Computed values

According to DFT-r2SCAN, trigonal YCuSeS [#156] (at 300 kelvin) has a frequency below which heat is carried in 100 nm grains (50%) of 47 cm-1 and a frequency below which heat is carried in 100 nm grains (90%) of 148 cm-1.

At the r²SCAN+U level, Mg14ZnMnO16 [Pmmm] (at 600 K) shows a frequency below which heat is carried in 100 nm grains (50%) of 140 cm-1 and a frequency below which heat is carried in 100 nm grains (90%) of 412 cm-1.

According to r²SCAN+rVV10, cubic Ca3AsCl3 [#221] (at 600 kelvin) has a frequency below which heat is carried in 100 nm grains (50%) of 92 cm-1 and a frequency below which heat is carried in 100 nm grains (90%) of 168 cm-1.

At the DFT-r2SCAN level, Co5B16 [Pmma] (at 600 K) shows a frequency below which heat is carried in 100 nm grains (50%) of 132 cm-1 and a frequency below which heat is carried in 100 nm grains (90%) of 473 cm-1.

According to r²SCAN+rVV10, monoclinic InSiTe3 [#12] (at 300 kelvin) has a frequency below which heat is carried in 100 nm grains (50%) of 35 cm-1 and a frequency below which heat is carried in 100 nm grains (90%) of 71 cm-1.

According to r²SCAN+rVV10, TlNdTe2 [R-3m] (at 300 K) has a frequency below which heat is carried in 100 nm grains (50%) of 31 cm-1 and a frequency below which heat is carried in 100 nm grains (90%) of 117 cm-1.

At the DFT-r2SCAN level, CoNi7Si8 [P-1] (at 300 K) shows a frequency below which heat is carried in 100 nm grains (50%) of 98 cm-1 and a frequency below which heat is carried in 100 nm grains (90%) of 174 cm-1.

At the r²SCAN+rVV10 level, rhombohedral Ba3CeZrS6 [#167] (at 300 kelvin) shows a frequency below which heat is carried in 100 nm grains (50%) of 49 cm-1 and a frequency below which heat is carried in 100 nm grains (90%) of 135 cm-1.

According to DFT-r2SCAN, CeCrS3 [Pnma] (at 600 K) has a frequency below which heat is carried in 100 nm grains (50%) of 76 cm-1 and a frequency below which heat is carried in 100 nm grains (90%) of 189 cm-1.

According to DFT-r2SCAN, monoclinic Tm2CuB4O10 [#14] (at 600 kelvin) has a frequency below which heat is carried in 100 nm grains (50%) of 86 cm-1 and a frequency below which heat is carried in 100 nm grains (90%) of 822 cm-1.

According to DFT-r2SCAN, hexagonal lanthanum fluoride sulfide [#194] (at 300 kelvin) has a frequency below which heat is carried in 100 nm grains (50%) of 96 cm-1 and a frequency below which heat is carried in 100 nm grains (90%) of 180 cm-1.

According to r²SCAN+rVV10, tetragonal SrAu2Se2 [#141] (at 300 kelvin) has a frequency below which heat is carried in 100 nm grains (50%) of 64 cm-1 and a frequency below which heat is carried in 100 nm grains (90%) of 129 cm-1.